DFT results

Calculations on Y2HgO4 [C2/m, No. 12] with DFT-r2SCAN yield an enthalpy of formation of -2.9 eV per atom. With r²SCAN+rVV10, we obtain for SbAs3Se6 [P21, No. 4] a theoretical bandgap of 1.5 eV. With DFT-HSE06, we obtain for MgAsS3 [C2/m, No. 12] a theoretical smallest direct band-gap energy Eg,dir of 3.21 eV and a theoretical electronic band gap Eg with SOC included of 3.17 eV. With r²SCAN+rVV10, we obtain for Th5BSb4 [I4/m] a cell volume per atom of 30 Å³ per atom. With DFT-r2SCAN, we obtain for ZrNiGa [P-62m, No. 189] a volumetric mass density of 7.82 g/cm3, a formation energy ΔEcp relative to the most competing phases of -45 meV/atom, an atomization energy per atom of 5.09 eV per atom and a density of states at the Fermi energy of 0.29 per eV per atom. Calculations on Co3Pb5Ge [C2/m, No. 12] with DFT-r2SCAN yield a volumetric mass density of 10.46 g/cm3, a formation energy ΔEcp relative to the most competing phases of 289 meV/atom, an atomization energy per atom of 3.31 eV per atom and a density of states at the Fermi energy of 0.24 per eV per atom. Calculations on Y2CoRu3 [R-3m, No. 166] with DFT-r2SCAN yield a net magnetization of 0.1 μB/atom. Calculations on Y4SiN3 [P63/mmc] with DFT-r2SCAN yield a net magnetization of 0.0 μB/atom. With DFT-r2SCAN, we obtain for Ca4AlTi3Si4O19F [P-1, No. 2] a cell volume per atom of 11 Å³ per atom. With DFT-r2SCAN, we obtain for a (10-10)-oriented KMo3Te3 surface [P63/m, No. 176] (remark: on (10−10), N next to K, H to Te) a DFT-r2SCAN reaction barrier for NH3 dissociation from the adsorbed molecular precursor of 2.83 eV, a DFT-r2SCAN reaction barrier for NH3 dissociation starting from the free molecule and clean surface of 2.34 eV and a NH3 dissociation TS energy (r2SCAN) of 2.344 eV. With DFT-PBEsol, we obtain for Hg4CdTeSe4 [I-4m2] a net magnetization of 0.0 μB/atom. With r²SCAN+rVV10, we obtain for TlAsO2 [Cc, No. 9] an enthalpy of formation of -1.2 eV per atom.